First-principles data

formula & system & method & remark & core-level In 3d binding-energy shift (relative to its element's mean in the defect-free film) [eV] \\
\hline
amorphous In-Zn mixed oxide with a molar In-to-Zn ratio of 2:1 & In atom (neighbours O at 2.11, 2.13, 2.21, 2.25, 2.28 and 2.28 Å; nearest metal In at 3.26 Å; 2.57 Å from the defect) at interstitial H (charge +1; as a hydroxyl; nearest metals Zn at 2.5 Å, In at 2.6 Å, In at 2.6 Å, Zn at 2.7 Å and In at 2.8 Å) & r2SCAN ΔSCF & not checked against measurements; a learned potential made the glass; without the cell's charged background, about 0.2 eV higher per unit of positive charge & -0.02 \\
amorphous In-Ga mixed oxide with a molar In-to-Ga ratio of 1:1 & In atom (with a share of the trapped electrons; neighbours O at 2.14, 2.23 and 2.24 Å; nearest metal In at 2.93 Å; 2.0 Å from the defect) at an O vacancy with one H 3.7 Å away (charge -1; as H on metal; the missing O was bonded to 1 In and 2 Ga; the metals nearest to the vacant site are In at 1.5 Å, In at 2.0 Å, In at 2.4 Å, In at 3.3 Å and Ga at 3.3 Å) & HSE06 ΔSCF on r2SCAN geometries & not checked against measurements; a learned potential made the glass; it may ionize in a larger cell; metals trap two of the electrons, and in HSE06 such forms are almost never as stable as charge +1; without the cell's charged background, about 0.2 eV higher per unit of positive charge & -0.71 \\
amorphous In-Ga mixed oxide with a molar In-to-Ga ratio of 3:1 & In atom (with a share of the trapped electrons; neighbours O at 2.12, 2.26, 2.41, 2.46 and 2.53 Å; nearest metal Ga at 3.24 Å; 1.85 Å from the defect) at an O vacancy (charge 0; the missing O was bonded to 2 In and 1 Ga; nearest metals In at 1.9 Å, In at 2.1 Å, Ga at 2.1 Å, In at 3.4 Å and In at 3.5 Å) & LAK ΔSCF on r2SCAN geometries & not checked against measurements; a learned potential made the glass; it may ionize in a larger cell & -0.41 \\
amorphous In-Ga-Zn oxide (In:Ga:Zn = 2:1:2) & In atom (neighbours O at 2.09, 2.10, 2.14, 2.16 and 2.18 Å; nearest metal Zn at 2.96 Å; 2.33 Å from the defect) at an O vacancy (charge +2; the missing O was bonded to 3 In; nearest metals In at 2.3 Å, In at 2.4 Å, In at 2.5 Å, Zn at 3.2 Å and In at 3.4 Å) & HSE06 ΔSCF on r2SCAN geometries & not checked against measurements; a learned potential made the glass; includes a lasting rearrangement of the glass; without the cell's charged background, about 0.2 eV higher per unit of positive charge & 0.34 \\
amorphous InGaZnO_x (In/Ga/Zn molar ratio 2/3/1) & In atom (with a share of the trapped electrons; neighbours O at 2.17, 2.21, 2.23 and 2.28 Å; nearest metal In at 2.85 Å; 1.71 Å from the defect) at an O vacancy (charge 0; the missing O was bonded to 3 In and 1 Ga; nearest metals In at 1.7 Å, In at 2.3 Å, Ga at 2.5 Å, Ga at 2.8 Å and In at 2.8 Å) & LAK ΔSCF on r2SCAN geometries & not checked against measurements; a learned potential made the glass & -0.45 \\